Calculated properties

According to optB88-vdW//rev-vdW-DF2, the reaction Ru(acac)2* → Ru(acac)* + acac* on Ru(10-11) (acac: acetylacetonate) (remark: this method puts whole depositions too far uphill; close to its periodic image, so may depend on the cell's size) has a ΔEr (each adsorbed species calculated separately) of -0.65 eV.
At the rev-vdW-DF2 level, splitting of CCHCCHO* into co-products CCHO* and CHC* on the (321) face of molybdenum (remark: not checked against measurements) shows a ΔEr (each adsorbed species calculated separately) of -0.68 eV.